According to MS-PBEl, NbLu₆O₁₂ [R3̄, rhombohedral] has an enthalpy of formation of -3.25 eV/atom.
According to N12-SX, Mo₂Ta₂Se₅Te₃ [P3m1, trigonal] has a calculated energy band gap of 0.00 eV.
At the HSE06+BSE level, LaTi2TaO8 [I-4m2] (remark: doubtful) shows an exciton binding energy (lowest direct state) of 0.419 eV and a real part of the complex refractive index at 589 nm with excitonic effects of 2.331.
According to PET-OMAD-S (machine-learned potential), Hg2AgAlTe4 [I-42m] (remark: without LO-TO splitting) has a highest Γ-point phonon frequency of 292 cm-1.